Computed values

According to DFT (r2SCAN), O4SnTi (No. 141) has a net spin moment of 0.00 Bohr magnetons per atom.
At the DFT (r2SCAN) level, the (10-11) surface plane of La2Pd3Si (No. 166) shows a work function of 2.71 eV.
At the r2SCAN+U level, 12R-Ba4CeMn3O12 shows a G-modulus of 44 GPa and a Young's modulus (Y) of 117 GPa.
At the DFT (r2SCAN) level, GeHHf (No. 63) shows a cell volume per atom of 13.0 Å³ per atom.